According to r2SCAN+rVV10//rev-vdW-DF2, CH3CCH2* on Si-terminated NiSi2(111) (remark: the same calculation in rev-vdW-DF2 missed its lab check) has a formation energy (reference species: CH4(g), H2(g)) of 2.62 eV.
According to DD-PBE0, F_i in amorphous InGaZnO4 with a low mass density of 5.53 g/cm³ (fluoride bridging three Zn atoms when the charge is -1, Zn–F bonds 1.96 Å, 2.09 Å and 2.18 Å long, E_F at the conduction band bottom, F chemical potential taken from ½F2) (remark: a learned potential made the glass; not checked against measurements; one site in one model; includes a lasting rearrangement of the glass) has a formation energy in charge state -1 of -4.17 eV.
At the DFT-r2SCAN level, interstitial H near the interface of HfO2/SiO2 on Si0.75Ge0.25(001) strained to Si (1.6 Å into the amorphous SiO2 from interface 1, the upper (001) face of Si0.75Ge0.25 against SiO2, bonded to 1 O at charge +1, bonded to 1 Si at charge -1, Fermi level at the VBM of Si0.75Ge0.25, against H2 molecules) (remark: one site in one model; a lower state of another sort isn't counted; its depth differs with its charge; not checked against measurements) shows a defect formation energy in charge state +1 of 1.52 eV.
According to RPBE//rev-vdW-DF2, CHCHCHC adsorbed on the W (110) facet (remark: the same calculation in rev-vdW-DF2 missed its lab check) has a formation energy (reference species: CH4(g), H2(g)) of 3.59 eV.
At the r2SCAN+rVV10//rev-vdW-DF2 level, CHCCHCC on Al/Ni-terminated NiAl(110) (remark: the same calculation in rev-vdW-DF2 missed its lab check) shows a formation energy (reference species: CH4(g), H2(g)) of 8.51 eV.
At the r2SCAN+rVV10//rev-vdW-DF2 level, cyclic CH(O)CHCHCHCH adsorbed on the Rh(111) surface (remark: the same calculation in rev-vdW-DF2 missed its lab check; the slab's lower magnetic state isn't used) shows an E_form (ref. H2O(g), CH4(g), H2(g)) of 5.28 eV.
At the rev-vdW-DF2 level, SiN* on Al-terminated Al3Ti(110) (remark: this method missed its lab check) shows an E_form (ref. NH3(g), SiH4(g), H2(g)) of -0.79 eV.
According to rev-vdW-DF2, Hf(N(CH3)2)2 adsorbed on Hf/N-terminated HfN(100) (remark: this method missed its lab check; the program warned about an electronic state) has a formation energy (reference phases: Hf(s), CH4(g), NH3(g), H2(g)) of 1.30 eV.
At the DFT-HSE06 level, oxygen vacancy near the a-ZrO2/a-Al2O3 interface (at a depth of 3.0 Å in amorphous Al2O3 from interface 1, 3-fold coordinated by Al, E_F = E_VBM of a-ZrO2, relative to molecular O2) (remark: one site in one model; not checked against measurements) shows a defect formation energy in charge state +1 of 2.34 eV and a defect formation energy in charge state 0 of 6.23 eV.
According to optB88-vdW//rev-vdW-DF2, CHCCHC adsorbed on the Al-terminated θ-CuAl2(001) surface (remark: the same calculation in rev-vdW-DF2 missed its lab check; the surface itself rearranges) has a formation energy (reference species: CH4(g), H2(g)) of 5.62 eV.
According to rev-vdW-DF2, CH3CH2C(O)CCHCCHCH adsorbed on the Mo (110) facet (remark: this method missed its lab check) has an E_form (ref. CH4(g), H2O(g), H2(g)) of 4.80 eV.
According to RPBE//rev-vdW-DF2, the surface ring cyclo[C(CH3)(SiCl2)CHCHCHCH] on Si-terminated PtSi(011) (in the setting with b < a < c) (remark: the same calculation in rev-vdW-DF2 missed its lab check) has a formation energy ΔE_f with respect to gaseous CH4, SiH4, HCl and H2 of 5.26 eV.
According to optB88-vdW//rev-vdW-DF2, Ru(cyclo[C(C(CH3)2)CHCHC(CH3)CHCH]) adsorbed on Ru(10-11) (remark: the same calculation in rev-vdW-DF2 missed its lab check) has a formation energy E_f with respect to solid ruthenium and gaseous CH4 and H2 of 6.78 eV.
At the rev-vdW-DF2 level, CH2N(CH2)CHC(CH2)O adsorbed on the Cu (111) facet (remark: this method missed its lab check) shows a formation energy ΔE_f with respect to gaseous CH4, H2O, NH3 and H2 of 7.01 eV.
At the DFT-HSE06 level, a V_O defect in the vicinity of the interface between Al2O3 and the As-terminated (001) surface of In0.5Ga0.5As (2.8 Å into the amorphous Al2O3 from interface 1, the upper As-terminated (001) face of In0.5Ga0.5As against Al2O3, at a site bonded to 3 Al, Fermi level at the VBM of In0.5Ga0.5As, against O2 molecules) (remark: one site in one model; not checked against measurements) shows a defect formation energy in charge state 0 of 6.23 eV.
According to DFT-r2SCAN, fluorine incorporated in place of oxygen in an amorphous oxide of In, Ga and Zn in the atomic ratio 2:2:1 (O site, d(O–Ga) = 1.83, 1.99 Å and d(O–In) = 2.14 Å in the pristine structure, E_F = E_CBM, chemical potentials from ½F2 and ½O2) (remark: a learned potential made the glass; not checked against measurements; one site in one model) has a formation energy in charge state +1 of -1.16 eV.